Calculated properties

an O vacancy holding one H in amorphous In-Sn-Zn oxide (In:Sn:Zn = 1:1:1), charge -1, with H bonded to Sn at 1.79 Å, In at 2.18 Å, and 2.46 Å from the nearest O | r2SCAN (remark: a learned potential made the glass; this method's wavenumbers just missed their lab check) | ω_max of H (harmonic) 1542 cm⁻¹ | Bader charge of H -0.46 e